1. sanguite (KCuCl3) [P21/c, No. 14]: HSE06 hybrid DFT computed smallest direct gap 2.96 eV
2. tetragonal KMn2InTe4 [I-42m, No. 121]: HSE06 hybrid DFT computed smallest direct gap 2.51 eV
3. hexagonal LiBaNbO4 [P63, No. 173]: DFT (PBE) computed smallest direct gap 4.15 eV
4. tetragonal KCoO2 [P4/nmm, No. 129]: r2SCAN+rVV10 computed smallest direct gap 1.49 eV
5. K2Ag2HfS4 [C222]: HSE06 hybrid DFT computed smallest direct gap 3.29 eV
6. trigonal NaLuF4 [P3, No. 143]: HSE06 hybrid DFT computed smallest direct gap 9.62 eV, volumetric mass density 6.41 g cm⁻³, energy relative to competing phases -29 meV atom⁻¹
7. rhombohedral Li3P7 [R3m, No. 160]: r2SCANh computed smallest direct gap 2.92 eV, volumetric mass density 1.89 g cm⁻³, energy relative to competing phases 65 meV atom⁻¹
8. tetragonal Mn2CrO6 [P42/mnm, No. 136]: r2SCAN+U computed smallest direct gap 0.91 eV
9. NaYSn2Se4 [C2/m]: HSEsol computed smallest direct gap 1.44 eV, volumetric mass density 5.14 g cm⁻³
10. Ag3Zn2Cl10 [R-3]: r2SCAN+rVV10 computed smallest direct gap 0.21 eV
11. cubic Sr3NCl3 [Pm-3m, No. 221]: HSE06 hybrid DFT computed smallest direct gap 2.10 eV
12. orthorhombic Sr2CaAs2 [Cmc21, No. 36]: r2SCAN meta-GGA computed smallest direct gap 1.76 eV